Simulation summary

With DFT (r2SCAN), we obtain for Sc4Ta2C5 [#12] a bulk elastic modulus of 175 GPa.
Calculations on Pd5IrTe4 [C2] with DFT (r2SCAN) yield an E_form of -0.32 eV atom⁻¹.
Calculations on LiCrSiO4 [#62] with r2SCAN+U yield a crystal density of 3.74 g cm⁻³ and an energy above the convex hull of competing phases of 20 meV/atom.
Calculations on the (012) surface of calcium metagermanate perovskite [#62] with DFT (r2SCAN) yield an ionization energy of 6.84 eV.
Calculations on Na2SeS4 [#15] with HSE06+D3 yield a theoretical smallest valence-to-conduction band separation at the same k-point of 2.15 eV and a crystal density of 2.78 g cm⁻³.
With DFT (r2SCAN), we obtain for LiYTe2 [#166] a rigidity modulus of 21 GPa and a Young's modulus E of 51 GPa.
With r2SCAN+rVV10, we obtain for the (001) surface of Hg3Zn3Se4S2 [#115] an ionization energy of 5.36 eV.
With DFT (LDA), we obtain for interstitial H in Ni16GaSi31 [I-43m] an interstitial hydrogen binding energy of -1.29 eV, a volume occupied by a single inserted H atom of 4.3 Å3 and a H-induced change in net cell magnetic moment (one atom added) of 0.00 Bohr magnetons.